Computed values

L12-ordered CuPt3 | LDA | density of electronic states g(E) within roughly 0.4 eV on either side of the Fermi level 0.792 states/eV per atom | mixing enthalpy (reference states: Pt and Cu, both in space group Fm-3m) -104.1 meV atom⁻¹
TaCd3 in P4/mmm, ε_biaxial = +0.5%, strain plane (001) | LAK | density of electronic states g(E) within roughly 0.4 eV on either side of the Fermi level 0.401 states/eV per atom
AlB2-type VB2, neutral B-site vacancy (v_B), supercell of 24 atoms | r2SCAN | density of electronic states g(E) within roughly 0.4 eV on either side of the Fermi level 0.356 states/eV per atom
HfSn2Te3S2Se, atomically thin sheet | PBE | density of electronic states g(E) within roughly 0.4 eV on either side of the Fermi level 0.244 states/eV per atom | enthalpy of mixing from the two-dimensional end members HfSn2S5Se and HfSn2Te5Se of the same structure type 14.92 meV atom⁻¹
SnGe2 in P-3m1 | PBEsol | density of electronic states g(E) within roughly 0.4 eV on either side of the Fermi level 0.082 states/eV per atom
TiRuO4 in Cmmm | r2SCAN | density of electronic states g(E) within roughly 0.4 eV on either side of the Fermi level 0.378 states/eV per atom | spin polarization near the Fermi level -80.49 % | maximum local spin moment 1.508 Bohr magnetons
CuInSSe in P3m1 | PBE | density of electronic states g(E) within roughly 0.4 eV on either side of the Fermi level 0.202 states/eV per atom
ordered Ta0.5Nb0.5Sn2Se6, atomically thin sheet | PBE+rVV10L | density of electronic states g(E) within roughly 0.4 eV on either side of the Fermi level 0.283 states/eV per atom
PdAu in R-3m, Pt-on-Au substitution (PtAu), -0.5% (0001) biaxial strain ({111} of the parent cubic lattice), 1 out of 16 replaced | LDA (VWN) (remark: doubtful) | density of electronic states g(E) within roughly 0.4 eV on either side of the Fermi level 0.733 states/eV per atom
Li4PtPdGa2 in R3m, neutral Ga-on-Pt antisite (GaPt), supercell of 32 atoms | LDA | density of electronic states g(E) within roughly 0.4 eV on either side of the Fermi level 0.329 states/eV per atom
WSiC2 in P3m1 | PBEsol | density of electronic states g(E) within roughly 0.4 eV on either side of the Fermi level 0.386 states/eV per atom
Ti8Si7Ge in P2/m | PBE | density of electronic states g(E) within roughly 0.4 eV on either side of the Fermi level 0.626 states/eV per atom
W2SnMoS6Se2, sheet | WC | density of electronic states g(E) within roughly 0.4 eV on either side of the Fermi level 0.383 states/eV per atom
ZrCo6Si4Ge2 in P3m1 | RPBE (remark: doubtful: the average over energy may be far from the value at the Fermi level itself, and can even change the other way) | density of electronic states g(E) within roughly 0.4 eV on either side of the Fermi level 0.618 states/eV per atom
Nb2S3Te in Pmn21, neutral Nb vacancy (5-fold site), 24-atom cell | PBE+D3(BJ) | density of electronic states g(E) within roughly 0.4 eV on either side of the Fermi level 0.476 states/eV per atom
LaBi2 in Cmce, Y-on-La substitution (YLa), on 1 of 8 sublattice sites | PBEsol (remark: doubtful) | density of electronic states g(E) within roughly 0.4 eV on either side of the Fermi level 0.458 states/eV per atom
ordered Ta0.5Nb0.5P in Cm, Si-on-P substitution (SiP) (site 7 of 8), dopant: Si, 12.5% | PBE (remark: doubtful) | density of electronic states g(E) within roughly 0.4 eV on either side of the Fermi level 0.333 states/eV per atom
TiVSi2 in Pmmm | PBE | density of electronic states g(E) within roughly 0.4 eV on either side of the Fermi level 0.704 states/eV per atom
In2SiS in R3m, neutral S-site vacancy (VS), supercell of 28 atoms | LDA | density of electronic states g(E) within roughly 0.4 eV on either side of the Fermi level 0.297 states/eV per atom
NbPS in Immm | PBE (remark: doubtful: the average over energy may be far from the value at the Fermi level itself, and can even change the other way) | density of electronic states g(E) within roughly 0.4 eV on either side of the Fermi level 0.526 states/eV per atom
Ti3CN2 in P-3m1 | PBEsol | density of electronic states g(E) within roughly 0.4 eV on either side of the Fermi level 0.369 states/eV per atom
ThFe2 in Fd-3m, Hf substituting for Th, 25% Hf | LDA | density of electronic states g(E) within roughly 0.4 eV on either side of the Fermi level 1.357 states/eV per atom | spin polarization near the Fermi level -44.12 % | net magnetic moment of the simulation cell (spin only) 12.21 Bohr magnetons | maximum local spin moment 1.753 Bohr magnetons
ordered Si0.5Ge0.25Sn0.25 in P3m1 | PBEsol | density of electronic states g(E) within roughly 0.4 eV on either side of the Fermi level 0.090 states/eV per atom
TaWSSe3 in P3m1 | r2SCAN+rVV10 | density of electronic states g(E) within roughly 0.4 eV on either side of the Fermi level 0.335 states/eV per atom
ScRh3B in R-3m | PBEsol | density of electronic states g(E) within roughly 0.4 eV on either side of the Fermi level 0.516 states/eV per atom
Fe2MoNi2 in C2/m | LDA | density of electronic states g(E) within roughly 0.4 eV on either side of the Fermi level 1.067 states/eV per atom | spin polarization near the Fermi level -18.95 % | maximum local spin moment 2.267 Bohr magnetons
FeNiB2 in I-4m2, Cu-on-Ni substitution (CuNi), dopant: Cu, 10% | r2SCAN | density of electronic states g(E) within roughly 0.4 eV on either side of the Fermi level 0.422 states/eV per atom | spin polarization near the Fermi level -2.87 % | net magnetic moment of the simulation cell (spin only) 14.87 Bohr magnetons | maximum local spin moment 1.550 Bohr magnetons
TaW5Mo2 in Pm, Bi-on-W substitution (BiW) (next to 2 Mo and 6 W), on 1 of 20 sublattice sites | r2SCAN | density of electronic states g(E) within roughly 0.4 eV on either side of the Fermi level 0.434 states/eV per atom
Pd8PI in P-4, Te-on-P substitution (TeP), on 1 of 4 sublattice sites | r2SCAN | density of electronic states g(E) within roughly 0.4 eV on either side of the Fermi level 0.488 states/eV per atom
CaNi4PbSi2 in P-6m2 | r2SCAN | density of electronic states g(E) within roughly 0.4 eV on either side of the Fermi level 0.560 states/eV per atom
TiIn3O6 in R3 | LDA | density of electronic states g(E) within roughly 0.4 eV on either side of the Fermi level 0.281 states/eV per atom | maximum local spin moment 0.001 Bohr magnetons
Ti in Im-3m | PBE | density of electronic states g(E) within roughly 0.4 eV on either side of the Fermi level 2.286 states/eV per atom